Calculated properties

According to RPBE + defect scattering theory, off-center Cl on Al's site in Pt2Al3 (space group P-3m1) (the 2d Al site) (remark: not checked against measurements) has a Δρ_0,avg/c in the dilute limit of 33.4 μΩ cm per at.%.
According to LAK + Landauer transport, Al at the Σ9 (221)[1-10] symmetric tilt grain boundary in fcc Rh (substituting for Rh, 2.31 solute atoms per nm²) (remark: the same calculation in r2SCAN missed its lab check on pure metals' clean boundaries; may not be converged) has a solute contribution to the specific grain boundary resistance of 0.121 fΩ m², a specific resistance (resistance × area) of 0.517 fΩ m², a mean reflection coefficient for electrons of 54.1 % and a Landauer conductance per unit area of 1.045 ×10¹⁵ S/m².
At the ωB97X-D3(BJ) level, gaseous Rh(OAc)2 (name: bis(acetato)rhodium) shows a center-to-ligand Rh-O separation of 2.072 angstrom, a smallest angle subtended at rhodium by two bonded oxygen atoms of 63 deg and a widest angle at rhodium between two Rh–O bonds of 180 deg.
At the HSE06 ΔSCF on r2SCAN+rVV10 geometries level, a surface Zn atom (bonded to 4 O; 2.6 Å below the adsorbate-free surface's top heavy atom) beside intact adsorbed HfCl4 on amorphous InGaZnO4 surface at a coverage of 6.9 OH per nm² (areal coverage of 0.86 per square nanometer) (remark: its lab check passed, but had no case like this; one small patch, and a learned potential made the glass; the surface is metastable, as it has a lower form; a bond of the surface opens) shows a XPS chemical shift of Zn 2p3/2 from the substrate component of -0.14 eV.
At the harmonic transition-state theory on r2SCAN+rVV10//rev-vdW-DF2 level, the reaction N(CH3)2* + O* → CH3NCH2* + OH* on the W(110) surface (remark: the same calculation in rev-vdW-DF2 missed its lab check on barriers) shows a log10(k_f/s⁻¹) at 200 °C, per site at unit coverages of -1.2, a log10(k_f/s⁻¹) at 300 °C, per site at unit coverages of 1.2, a log10(k_f/s⁻¹) at 400 °C, per site at unit coverages of 2.9 and a log10 of the reverse rate constant in s⁻¹ at 300 °C, per site at unit coverages of 3.3.
At the transition-state theory on ωB97M-V//PBE0-D3(BJ) with Lindemann falloff level, the gas-phase reaction Si(CH3)3(OC(CH3)(CHC(CH3)(O))) → Si(CH3)3(OH) + CH3C(O)CHCCH2 (remark: this method missed its lab check on main-group rates) shows a log10 of the pressure-dependent rate constant in s⁻¹ at 300 °C and 100 Pa of N2 of -15.2.
At the rev-vdW-DF2 level, decomposition of adsorbed CHCHCH to adsorbed C2H2 and adsorbed CH on the Ni(111) surface (remark: not checked against measurements) shows a reaction energy relative to isolated adsorbed species, without coadsorbate interactions of -0.28 eV.
At the transition-state theory on RPBE with PBEsol's prefactor level, a single Ni adatom on a (1×1) Ni monolayer on Ru(0001) (remark: not checked against measurements; it's partly embedded in the top layer; the added element's arrangement is assumed; the prefactor is assumed, and may be tenfold off) shows a k_ex per path, adatom ↔ surface atom (T = 25 °C) of 1.1e+06 s⁻¹, a k_ex per path, adatom ↔ surface atom (T = 100 °C) of 2.6e+07 s⁻¹, a k_ex per path, adatom ↔ surface atom (T = 250 °C) of 8.8e+08 s⁻¹ and a k_ex per path, adatom ↔ surface atom (T = 400 °C) of 6.3e+09 s⁻¹.
According to r2SCAN, P63mc 4H-SiC with 1.56% substitution of Si by Ge (7.6×10²⁰ cm⁻³) (periodic array of neutral dopants, site beside 4 C (hexagonal), at the undoped r2SCAN lattice, site symmetry 3m) (remark: not checked against measurements; another form is close in energy, and other methods may prefer it) has a mean Ge nearest-neighbour bond length of 1.959 angstrom, a minimum nearest-neighbour distance of Ge of 1.957 angstrom, a length of the longest bond between germanium and its nearest neighbours of 1.966 angstrom, a magnitude of the Ge off-centring from the lattice site of 0.00 angstrom, a ⟨d_NN⟩ of the replaced atom in the pure host of 1.888 angstrom and an average linear lattice strain if the cell were allowed to relax of 0.077 %.
According to HSE06, an interstitial sulfur atom inside an isolated WS2 monolayer (2H polytype) with both in-plane lattice constants expanded by 4% (remark: the same atoms are lower as another defect; not checked against measurements) has a binding energy of the free neutral atom to the sheet (positive if bound) of -1.97 eV.
At the r2SCAN+rVV10 level, the reaction HF(g) → HF(surface, split or whole) on rearranged form of amorphous Al2O3 with OH, after adsorbing 3.6 HF per nm² (1.11 nm² cell) (remark: not checked against measurements; a rebuilt layer, which a real surface needn't reach; one patch of a glass that a learned potential made) shows an avg. reaction energy, zero to current coverage of -1.53 eV and a coverage-averaged reaction energy, 1.8 nm⁻² → this coverage of -1.45 eV.
According to optB88-vdW//rev-vdW-DF2, the reaction Mo((CH3)3CN)2(N(CH3)2)2(g) + 2 SiHCl3(g) + 3 H2(g) → MoSi2(s) + 2 CH3C(CH2)CH3(g) + 2 CH3NCH2(g) + 6 HCl(g) + 2 NH3(g) (remark: this method missed its lab check, putting depositions too far uphill) has a reaction energy (electronic) of 6.13 eV, a ΔG at 200 °C with each gas at 1 bar of 1.55 eV, a ΔG at 300 °C with each gas at 1 bar of 0.63 eV and a ΔG at 400 °C with each gas at 1 bar of -0.28 eV.
At the PBEsol + Boltzmann transport with a constant relaxation time level, Al3Pt5 (space group Pbam) (r2SCAN-relaxed structure, c < a < b) (remark: the same calculation in r2SCAN missed its lab check on Hall coefficients for a constant mean free path) shows an ordinary R_H (B ∥ a, B → 0, 295 K) of -7.20 ×10⁻¹⁰ m³/C, an initial slope dρ_H/dB of the ordinary Hall resistivity for B ∥ b at 295 K (negative if electron-like) of -2.28 ×10⁻¹⁰ m³/C, a R_H (ordinary, B → 0, B ∥ c, T = 295 K, negative if electron-like) of -2.15 ×10⁻¹⁰ m³/C and a direction-averaged ordinary low-field Hall coefficient R_H at 295 K (negative for electrons) of -3.88 ×10⁻¹⁰ m³/C.
According to LDA, polar orthorhombic Hf0.5Zr0.5O2 with Ti substituting for 6.25% of the cations (uniform cation-plane-crossing switching path through Pbcm (oxygen crosses), (111) film, ε_biax = -1%, one quasirandom Hf15Zr15Ti2O64 cell) (remark: the same calculation in r2SCAN+rVV10 missed its lab check; real films switch at far lower fields) has an intrinsic switching field from the maximum slope of the energy path, forward of 15.9 MV/cm and an intrinsic coercive field from the maximum slope of the switching path, backward of 16.2 MV/cm.
According to transition-state theory on ωB97M-V//r2SCAN+rVV10, the reaction [C8H11O2Si]* + Ru(tmm)(CO)3 → [C8H11O2Si]Ru(tmm)(CO)2* + CO (Ru(tmm)(CO)3 = tricarbonyl(trimethylenemethane)ruthenium) at a full inhibitor layer of trimethoxy(phenyl)silane (bound by SiPh(OMe)3 + H* → SiC8H11O2* + CH4O; 2.1 per nm²), less one molecule per cell, on a-SiO2 with a surface OH coverage of 4.1 per nm² (cell footprint 1.45 nm², gas pressure set to 10 Pa) (remark: not checked against measurements; an unconfirmed saddle; one patch of a glass that a learned potential made; the reference layer relaxed to a lower form; the slab has a lower form; with estimated vibrations) has a log10 of the first-order rate constant for reaction of the adsorbed species, in s⁻¹, at 250 °C of -9.8.
At the r2SCAN level, W at the bcc Mo Σ3(110) twist grain boundary (lowest-energy site, one solute atom per 0.84 nm²) shows a nearest Mo neighbor distance of the W solute of 2.71 angstrom, a q_Bader of the W solute of -0.14 e and a Voronoi volume of the W solute of 15.5 Å^3.
At the HSE06-D3(BJ)//r2SCAN+rVV10 level, the reaction SiH4(g) + Cl* → SiH3* + HCl(g) (exchange with a surface group; the two bonds swap partners) at a surface Si atom on Cl-covered Si(001)-2×1 (2.36 nm² cell) (remark: not checked against measurements; includes a rearrangement after desorption; other bonds change too) shows an energy required to desorb the gaseous product of -0.11 eV.
According to r2SCAN + T-matrix and Boltzmann transport, a Fe interstitial (Fe_i) in diamond (C) (defects of charge -2 at 1×10²⁰ cm⁻³, 300 K, single-mode relaxation time approximation, no scattering by free electrons or holes) (remark: this method missed its lab check on dopants that give free carriers) has a phonon frequency at 50% cumulative lattice thermal conductivity of 3.8 THz and a MFP at the 50% point of the phonon thermal conductivity accumulation function of 2000 nm.
At the transition-state theory on optB88-vdW//r2SCAN+rVV10 level, bis(2,4-dimethylpentadienyl)ruthenium adsorbed on Cu2O(100) slab with 5.6 bridge-bonded OH per nm² (native Cu oxide model) (cell footprint 1.43 nm², gas pressure set to 10 Pa) (remark: not checked against measurements) shows a log10 of the equilibrium fractional coverage of the molecular (non-dissociated) precursor state at 250 °C, ignoring its reactions of -5.0.
According to r2SCAN + spin-orbit coupling, PdSiZr (space group Pnma) (at the r2SCAN equilibrium geometry, lattice constants ordered b < a < c) (remark: its Fermi surface is small, so slight doping could change this greatly) has a Sharvin conductance per unit area through the (111) plane of 0.0539 ×10¹⁵ S/m².
At the PBEsol (partly with r2SCAN force constants) + T-matrix and Boltzmann transport level, Mo replacing C (Mo_C) in 3C-CSi (charge state +2, off-center Mo, free-carrier scattering neglected, defect concentration 1×10²⁰ cm⁻³) (remark: the same calculation in r2SCAN missed its lab check on dopants that give free carriers; the defect's scattering is probably a little low; may not be converged in the phonon mesh; from a small supercell, whose images affect the defect strongly) shows a phonon heat conductivity at a temperature of 200 K of 190 W/mK, a phonon heat conductivity at a temperature of 400 K of 119 W/mK and a phonon heat conductivity at a temperature of 600 K of 89.5 W/mK.
At the r2SCAN+rVV10 level, the reaction [C4H4N]* + Hf(NMe2)4 → NMe2* + [C4H4N]Hf(NMe2)3 (Hf(NMe2)4 = tetrakis(dimethylamido)hafnium) at a full inhibitor layer of pyrrole (bound by pyrrole + OH* → C4H4N* + H2O; 3.3 per nm²), less one molecule per cell, on a-HfO2 with a surface OH coverage of 6.7 per nm² (in-plane cell area 1.19 nm²) (remark: not checked against measurements; one patch of a glass that a learned potential made) shows a ΔE, separated reactants → adsorbed products of -0.74 eV and an overall energy change of reaction from isolated reactants to isolated products of -0.02 eV.
At the rev-vdW-DF2 level, CH3CCHCCH3(a) → CH3CCHCCH2(a) + H(a) on RhAl(110)-Al/Rh (remark: this method missed its lab check) shows a forward barrier E_a,fwd, referenced to the adsorbed reactant of 0.34 eV.
At the a collision-limit estimate on CCSD(T)//PBE0-D3(BJ) level, the gas-phase reaction MgCp2 → MgCp + Cp (remark: not checked against measurements) shows a log10(k∞,max/s⁻¹) at 200 °C of -18.1, a log10(k∞,max/s⁻¹) at 300 °C of -11.4 and a log10(k∞,max/s⁻¹) at 400 °C of -6.8.
According to r2SCAN+rVV10, one triplet O2 molecule in F-doped silicon oxide (SiOF) with 7 at.% F (amorphous Si36F8O68 model) (lowest-energy interstitial site of one cell, centre 3.2 Å from the nearest pristine host atom, shortest contact with the host O···F 3.14 Å, static configuration) (remark: the glass is a bond-switching model; the search can miss sites where the gas takes an electron or reacts) has a highest harmonic frequency of the guest (host atoms fixed) of 1630 cm-1, a 2nd highest harmonic vibrational wavenumber of the guest in the rigid glass of 80 cm-1, an ω_harm of the guest (3rd highest mode, fixed host) of 50 cm-1 and a harmonic vibrational frequency of the guest's 4th highest mode with the glass atoms frozen of 50 cm-1.
At the r2SCAN+rVV10 level, iron-doped ZrO2 in the polar Pca2_1 phase, Fe on 12.5% of cation sites with compensating V_O on 3.12% of O sites (no applied stress, random alloy modelled by one Zr28Fe4O62 SQS, single-domain, axis convention: 1 the longest axis, 3 parallel to P on the fluorite-referenced branch) (remark: not checked against measurements) shows a piezoelectric coefficient d33 of -2.2 pm/V, a piezoelectric coefficient d31 of -2.2 pm/V, a piezoelectric coefficient d32 of -4.4 pm/V, a piezoelectric coefficient d15 of -2.2 pm/V, a piezoelectric coefficient d24 of 10.8 pm/V and an effective d33,f of a film clamped by its substrate, along c of -4.24 pm/V.
According to ωB97M-V/SMD//B3LYP-D4, the aqueous cleavage of the In-N bond of In(OH)F(H2O)-NHIn(OH)2(H2O) (a cluster model of InN) by HF (3 further explicit waters, etchant at 1 mol/L, a path on which the metal first binds the new group) (remark: this method missed its lab check; the metal has fewer neighbors than in many solids, so may react far more easily than its film; the metal may hold too few waters; ωB97M-V's barriers on metals are below measured ones; forms with a further bridge, which can be much lower, were left out) has an overall free-energy barrier ΔG‡ (25 °C, largest climb from the reactants or any earlier minimum) of 59.6 kJ/mol and a log10(k_Eyring/s⁻¹) per bond at 25 °C with 1 mol/L etchant of 2.4.
According to non-spin-polarized r2SCAN+rVV10//rev-vdW-DF2 in VASP, the reaction NH3* + F* → NH2* + HF* on β-Mo2N(001) (remark: the same calculation in rev-vdW-DF2 missed its lab check; these minima needn't be the lowest) has a forward barrier height from the neighboring reactant-side minimum to the saddle point of 1.489 eV and a reverse activation barrier from the local minimum immediately after the transition state of 0.045 eV.
According to r2SCAN+rVV10, strontium-doped ZrO2 in the polar Pca2_1 phase, Sr on 3.12% of cation sites with compensating V_O on 1.56% of O sites ((111) layer strained biaxially by 0%, random alloy modelled by a single Zr31SrO63 SQS, no domain walls, long axis as 1 and polarization direction as 3, fluorite taken as the nonpolar reference) (remark: not checked against measurements) has an elastic tensor component C44 of 84 GPa, an elastic tensor component C55 of 81 GPa and an elastic tensor component C66 of 113 GPa.
According to transition-state theory on rev-vdW-DF2//r2SCAN+rVV10, the reaction SiMe3(NMe2) → C5H14NSi* + H* (by C-H scission; SiMe3(NMe2) = (dimethylamino)trimethylsilane) on clean (100) surface of copper (cell footprint 1.01 nm², gas pressure set to 10 Pa) (remark: this method missed its lab check on sticking probabilities; assumes that the H is carried off) has a log10(net TOF / s⁻¹) at 150 °C, without competing reactions of -5.9, a log10(net TOF / s⁻¹) at 250 °C, without competing reactions of -5.1, a log10(net TOF / s⁻¹) at 350 °C, without competing reactions of -4.5 and a log10(net TOF / s⁻¹) at 450 °C, without competing reactions of -4.1.
According to PBEsol, polar orthorhombic (Pca21) Hf0.5Zr0.5O2 with Nb on 12.5% of the cation sites and N on 6.25% of the anion sites (stress-free, one quasi-random Hf14Zr14Nb4O60N4 cell, uniform polarization reversal with oxygen crossing the cation planes, through Pbcm) (remark: the same calculation in r2SCAN+rVV10 missed its lab check; real films switch at far lower fields) has an intrinsic switching field from the maximum slope of the energy path, forward of 15.4 MV/cm and an intrinsic coercive field from the maximum slope of the switching path, backward of 15.5 MV/cm.
According to HSE06-D3(BJ)//r2SCAN+rVV10, the reaction H* + H* → H2(g) (recombinative desorption) at the two atoms of one dimer (Si-H and Si-H) on hydrogen-terminated Si(001)-2×1 surface with one gallium atom just beneath the reaction site (in-plane supercell area 2.36 nm²) (remark: not checked against measurements) has an energy required to desorb the gaseous product of 0.07 eV.